DFT results

The Sn_C defect (next to 1 Si and 3 W) in WSi₂C₃ in P3m1 (dopant: Sn, 8.33%) was studied in HSE06 (remark: doubtful: the cells may differ in a second way, such as a distortion that only some of them made, so their differences needn't come from the stated change), where its electronic DOS in a window of about ±0.4 eV centered on the Fermi energy equals 0.095 states/eV per atom.